Computed values

Crystal & Theory & Interatomic distance R(Sn-I) of the newly created bond in the first product [Å] & Mayer's bond order for the new tin-iodine bond in the first-listed product & q_Hirshfeld(Sn) in product 1 [e] & Length of the new hydrogen–chlorine bond in the second reaction product [Å] & BO_Mayer(H–Cl) of the new bond in product 2 \\
\hline
protolytic elimination of HCl from SnCl3I + HI to form SnCl2I2 in the gas phase & ωB97X-D3(BJ) & 2.60 & 1.09 & 0.42 & 1.28 & 0.99 \\